DFT results

ordered RbAl0.5Ga0.5Si0.5Ge0.5 [Cm] was studied in SCAN (remark: doubtful: it includes the strain energy of another functional's geometry), where its energy of mixing ΔE_mix (reference states: Rb2Ga2SiGe and Rb2Al2SiGe, both in space group P-6m2) equals 2.013 meV atom⁻¹.